| compound | system | theory | remark | result |
|---|---|---|---|---|
| antipolar orthorhombic (Pbca) HfO2 with Ce on 6.25% of the cation sites | clamped to the polar phase's (111) plane at +1% biaxial strain, in its own lowest orientation, one quasi-random Hf30Ce2O64 cell | r²SCAN+rVV10 | not checked against measurements | total energy difference with respect to the Pca2_1 ferroelectric film -12.4 meV per formula unit |
| dissociation of adsorbed CHNH2 into adsorbed CNH2 and an adsorbed H atom on Al-terminated γ-TiAl(110) | - | optB88-vdW//rev-vdW-DF2 | not checked against measurements | surface reaction energy ΔE, each adsorbate in its own cell -0.67 eV |
| gas-phase ion-pair formation e⁻ + RhCp(CO)(NMe3) → Rh(CO)(NMe3)⁺ + Cp⁻ + e⁻ | - | ωB97M-V//ωB97X-D3(BJ) | not checked against measurements; a ground state's spin is unsure | thermochemical threshold at 0 K 7.68 eV |
| polar o-phase of ZrO2 (Pca2₁) | single-domain (011) epitaxial film at +3% in-plane biaxial strain, 1 ∥ long axis, 3 ∥ polarization defined relative to the fluorite phase | r²SCAN+rVV10 | not checked against measurements | second-order elastic constant C44 80 GPa; second-order elastic constant C55 54 GPa; second-order elastic constant C66 99 GPa |
| CH3C(CH3)O on the (111) surface of rhodium | - | detailed balance with unit sticking on rev-vdW-DF2 | this method missed its lab check on binding energies | log10(kd/s⁻¹) for desorption at 200 °C 9.1; log10(kd/s⁻¹) for desorption at 300 °C 10.7; log10(kd/s⁻¹) for desorption at 400 °C 11.8 |
| wurtzite AlN alloyed with Ca and Si at 4.17% and 4.17% of the cation sites, respectively | σ = 0, Al44Ca2Si2N48 SQS (one configuration), lowest path found for P reversal of 48 f.u., no constraint on the path | DFT-LDA | not checked against measurements | polarization switching barrier 88.1 meV per formula unit |
| SiO2 on Si3N4 (model 2) | N atom (bonded to 3 Si at 1.68 to 1.82 Å; 2.8 Å from the defect's centre; 6.6 Å into the amorphous Si3N4 from the interface) at an N dangling bond (backed by two Si) (charge -1; 5.1 Å into the amorphous Si3N4 from the interface) in a stack | HSE06 hybrid DFT | one small model of the interface | ground-state N partial charge from intrinsic atomic orbitals -1.14 e |
| single W adatom on substrate-free graphene with a Stone-Wales defect | - | HSE06+rVV10 on r²SCAN+rVV10 geometries | not checked against measurements | ΔE‡ for passage through the sheet, relative to the landing site 3.12 eV |
| rocksalt-structured AlN with 4.17% of its cation sites taken by Zn and 2.08% by V | fully relaxed, single Al45Zn2VN48 SQS | HSE06 on r²SCAN+rVV10 geometries | the same calculation in r2SCAN+rVV10 missed its lab check | energy difference from the wurtzite phase, E − E_wurtzite 310.9 meV per formula unit |
| gas-phase reaction Be(OiPr)2 → Be(OiPr) + OiPr | - | r²SCAN-D4//PBE0-D3(BJ) | not checked against measurements | DH_298 (bond dissociation enthalpy) 485.0 kJ/mol |
| elementary step *Al(Me-amd)(CH3) → *Al(Me-amd) + *CH3 over Al/Ir-terminated IrAl(110) | Me-amd: N,N'-dimethylacetamidinate | RPBE//rev-vdW-DF2 | - | energy barrier for the surface reaction from the adsorbed initial state 0.16 eV |
| zinc(II) oxide | Ru_Zn center, charge +1, spin 5/2, about C3v symmetry, nucleus: Zn with 4 O at 1.95 to 2.02 Å, 3.29 Å from the atom with the most spin, mean of 3 alike | PBEsol on HSE06 geometries | - | zinc-67 nuclear quadrupole coupling constant (NQCC) 11.4 MHz; spin-up minus spin-down electron count in the atom's Voronoi cell 0.013 electrons |
| single gas-phase pair of neutral Ni and Cd atoms | lowest-energy state found, zero impact parameter, as a function of c.m. collision energy | scalar-relativistic Hartree-Fock | not checked against measurements | turning-point distance for a collision energy of 3000 eV 0.4425 Å |
| bare Mo(110) surface | reaction OH* → O* + H* (ligand's decomposition on a metal; following H2O → OH* + H), in-plane supercell area 1.12 nm² | transition-state theory on r²SCAN+rVV10 | - | log10 k (k in s⁻¹) at 100 °C 5.7; log10 k (k in s⁻¹) at 200 °C 7.2; log10 k (k in s⁻¹) at 300 °C 8.3; log10 k (k in s⁻¹) at 400 °C 9.0 |
| epitaxial Zr film lattice-matched in plane to bare Ti-terminated TiN(111) | - | GGA-PBEsol | the same calculation in r2SCAN+rVV10 missed its lab check on wetting; the slab's magnetism may be an artefact | energy cost per atom of growing monolayer 3 from strain-free bulk metal 0.05 eV |
| otherwise bare Si(001)-(2×1) | reaction Si2H5* → SiH2* + SiH3* (decomposition of an adsorbed fragment; the group's SiH3 moves to a surface Si atom that is three or more bonds from its site, and its Si atom bonds to a surface Si atom that is two bonds from its site) at the two atoms of one dimer (Si-Si2H5 and Si-H), in-plane supercell area 2.36 nm² | r²SCAN+rVV10 | a state with two lone dangling bonds may have a lower, spin-polarized form; other bonds change too | zero-point energy correction to the reaction energy 0.03 eV |
| N2H4 on AlN(0001) where each top Al atom carries either NH2 (three in four) or NH3 (one in four) | intact molecule, surface coverage 1.00 nm^-2 | r²SCAN+rVV10 | the slab has an unscreened polarization field | total Bader charge summed over the adsorbate atoms, net of nuclear charge 0.01 e; vacuum level shift ΔE_vac due to adsorption -0.44 eV |
| cleavage of the Si–O bond by aqueous F⁻ in the Si(OH)F2-OSiH3 cluster model of SiO2 | 6 additional explicit water molecules, 1 M etchant, associative mechanism | ωB97M-V/SMD//B3LYP-D4 | this method missed its lab check | ΔG‡(25 °C, largest rise from reactants or any earlier minimum) 51.7 kJ/mol; log10 of the reaction rate per bond in 1/s from the Eyring equation at 25 °C with 1 M etchant 3.7; log10 k_Eyring (second order, per bond, k in L mol⁻¹ s⁻¹, dilute limit, 25 °C) 6.9 |
| amorphous SiO2 with 4.1 Si-CH3 per nm² | recoil ejection of H from the surface, one trajectory with 5.086 eV imparted along the outward normal to the topmost atom, H, held to the surface by 1 H-C bond, 1.45 nm² surface cell at 0 K | r²SCAN molecular dynamics | a learned potential made the glass | potential energy gain after 1.83 fs 1.56 eV; potential energy gain after 4.27 fs 3.51 eV; potential energy gain after 8.17 fs 4.38 eV; potential energy gain after 16.93 fs 4.57 eV; potential energy gain after 31.77 fs 4.70 eV |
| amorphous InGaZnO4 of low density (5.24 g/cm³) | O atom (bonded to 1 In, 1 Ga and 1 Zn; 3.64 Å from the defect) at an O vacancy (charge +2; the missing O was bonded to 2 In and 2 Zn; nearest metals Zn at 2.3 Å, In at 2.5 Å, Zn at 3.1 Å, Ga at 3.3 Å and In at 3.3 Å) | r2SCAN meta-GGA | not checked against measurements; a learned potential made the glass; without the cell's charged background, about 0.2 eV higher per unit of positive charge; with the core hole its sign may differ | O 1s binding energy shift in the initial-state approximation, relative to the O mean in the pristine film 0.32 eV; O 1s BE shift (initial state only, same atom, defective minus pristine) 0.22 eV |
| bare Cu(111) surface | Cl atom (in Cl3MoO; bonded to Mo, and to 2 Cu of the surface) of the adsorbed product of the step MoOCl4 → MoOCl3* + Cl*, surface concentration Γ = 1.14 nm⁻² | r²SCAN ΔSCF on r²SCAN+rVV10 geometries | not checked against measurements; may be in another magnetic state; the product may have lower forms | Cl 2p3/2 XPS chemical shift referenced to Cl bonded to Mo in the free MoOCl4 molecule after addition of the adsorbate-free surface's work function -2.55 eV; initial-state contribution to the Cl 2p3/2 core-level shift relative to Cl bonded to Mo in gas-phase MoOCl4, with the work function of the adsorbate-free surface added -0.16 eV; final-state component ΔE_final of the Cl 2p3/2 shift from Cl bonded to Mo in MoOCl4 gas, after addition of the work function of the surface without adsorbate -2.39 eV |
| Al(N,N'-dimethylacetamidinate)(CH3) fragment on Al/Ni-terminated NiAl(110) | Me-amd: N,N'-dimethylacetamidinate | rev-vdW-DF2 | this method missed its lab check | formation energy relative to Al(s), CH4(g), NH3(g) and H2(g) 2.49 eV |
| an isolated pair of neutral Si and Zr atoms | lowest electronic state found, spin-unrestricted | scalar-relativistic r²SCAN | - | net unpaired electron count at an internuclear distance of 1.1 Å 2; net unpaired electron count at an internuclear distance of 1.2 Å 2; net unpaired electron count at an internuclear distance of 1.3 Å 2; net unpaired electron count at an internuclear distance of 1.4 Å 2; net unpaired electron count at an internuclear distance of 1.5 Å 2; net unpaired electron count at an internuclear distance of 1.6 Å 2 |
| TiO2 in the α-PbO2 structure with 1 Ti replaced by Mg and 1 oxygen vacancy in a cell of 8 formula units | relaxed to zero stress, lowest-energy configuration sampled | r²SCAN+rVV10 | this method missed its lab check; these methods wrongly put other TiO2 phases below rutile; the α-PbO2-type cell's phonons weren't tested | total energy referenced to the rutile polymorph 5.6 meV per formula unit |